[r2SCAN with spin–orbit coupling] WC-type tantalum nitride (remark: not checked against measurements): areal ballistic conductance for transport normal to the (0001) plane = 0.00938 ×10¹⁵ S/m², areal ballistic conductance for transport normal to the (10-10) plane = 0.0116 ×10¹⁵ S/m², areal ballistic conductance for transport normal to the (11-20) plane = 0.0116 ×10¹⁵ S/m², areal ballistic conductance for transport normal to the (10-11) plane = 0.0111 ×10¹⁵ S/m², ballistic conductance per area, mean over all planes = 0.0111 ×10¹⁵ S/m²
[rev-vdW-DF2] B–H bond scission in adsorbed BH to give adatoms on fluorine-precovered Rh(111) (13.9 F atoms/nm²), 1.01 nm² of surface per periodic cell (remark: not checked against measurements; an adsorbed state may be short-lived; an adsorbed atom has sunk below the surface): reaction energy with each species adsorbed separately = 1.47 eV
[r2SCAN on r2SCAN+rVV10 geometries] freestanding (-111)-oriented monoclinic HfO2 (P21/c) thin film with a thickness of 6 cation layers, bare, doped with 1 Ti for Hf per 44 Å² cell, dopants in the outermost cation layer (remark: the same calculation in r2SCAN+rVV10 missed its lab check): titanium segregation energy E_seg (zero at mid-film, negative = more stable) = -0.258 eV per Ti
[r2SCAN+rVV10] (01-12) facet of InF3, top In atom (originally bonded to 6 F), simulation cell with a 1.17 nm² cross-section parallel to the surface: net Bader charge on the In atom = 2.23 e, shortest In–surface bond length = 2.08 Å
[one-shot HSE06 on r2SCAN+rVV10 orbitals and geometries] substrate-free brookite-type TiO2 film ((010) orientation, 6 cation layers), Miller indices referred to a 9.2 × 5.4 × 5.1 Å cell, clean surface (remark: not checked against measurements; one-shot gaps come out too wide in this compound; the k-mesh can miss a band edge): EA (average of both surfaces) = 3.66 eV, theoretical band gap (counting any surface states) = 4.62 eV
[r2SCAN on HSE06 geometries] monoclinic zirconia [#14], substitutional aluminum on the zirconium site, charge 0, spin 1/2, about C1 symmetry, nucleus: Zr with 7 O at 2.03 to 2.34 Å, 2.34 Å from the atom with the most spin (remark: a lower, rearranged state exists; the isotropic part is numerically unsure by about 3 MHz; the isotropic part lacks core polarization; in a test radical the isotropic part was over 25% off the all-electron value): isotropic component of the ⁹¹Zr hyperfine tensor = 8.70 MHz
[RPBE on rescaled r2SCAN geometries] iridium monosilicide [#62], free-standing wire, 0.42 nm across and running along [001],, 6-atom Ir3Si3 repeat unit (remark: not checked against measurements; partly reconstructed from the ideal cut): formation energy per atom relative to the parent bulk crystal at 0 K = 1.596 eV/atom, excess energy per unit nominal surface area at 0 K = 1.84 J/m²
[harmonic transition-state theory on r2SCAN+rVV10//rev-vdW-DF2] reaction of adsorbed TiF2 with adsorbed H to form adsorbed TiF and adsorbed HF on the Si-terminated (111) surface of TiSi2 in the C54 structure (remark: the same calculation in rev-vdW-DF2 missed its lab check on barriers; the saddle is only one stage's, and another may be higher; DFT didn't follow the whole path): common logarithm of the rate constant of the forward reaction in s⁻¹ per site, at 200 °C and unit coverages = -1.5, common logarithm of the rate constant of the forward reaction in s⁻¹ per site, at 300 °C and unit coverages = 1.0, common logarithm of the rate constant of the forward reaction in s⁻¹ per site, at 400 °C and unit coverages = 2.8, log10(k_rev/s⁻¹) at 300 °C, per site at unit coverages = 11.9
[PBEsol] rutile TiO2, (100) film strained 50% of the way to the lattice of RhO2, space group Pnn2, the ideal rutile cell's axes (remark: the same calculation in PBEsol on the r2SCAN+rVV10 structure missed its lab check): a-axis high-frequency permittivity ε∞ = 7.43, high-frequency relative permittivity ε∞ in the b direction = 7.34, clamped-ion dielectric constant in the c direction = 8.34
[rev-vdW-DF2] single carbon adatom on a bare TiN(100) surface (remark: not checked against measurements): adsorption energy relative to the free atom (negative = bound) = -5.607 eV
[HSE06 on r2SCAN geometries] a-InGaZnO4 model prepared by cooling at 270 K/ps, H atom (neighbours Zn at 1.60 Å (which has 3 O), Zn at 1.76 Å (3 O); nearest O at 2.64 and 2.67 Å) at an O vacancy holding one H (charge -1; as H on metal; the missing O was bonded to 1 In, 1 Ga and 2 Zn; nearest metals Zn at 1.8 Å, In at 2.0 Å, Ga at 2.2 Å, Zn at 2.3 Å and In at 3.4 Å) (remark: such values missed their lab check, which had only other elements; a learned potential made the glass; it may ionize in a larger cell; metals trap two of the electrons, and in HSE06 such forms are almost never as stable as charge +1; includes a lasting rearrangement of the glass): ²H QCC (C_Q) = 0.049 MHz, asymmetry parameter η of the electric field gradient tensor = 0.83
[PBE0-D3(BJ)//ωB97X-D3(BJ)] gaseous Co(OMe), name: methoxocobalt (remark: not checked against measurements; a ground state's spin is unsure; not a one-electron transition, so may not be a spectrum's first strong band): vertical ionization energy = 7.63 eV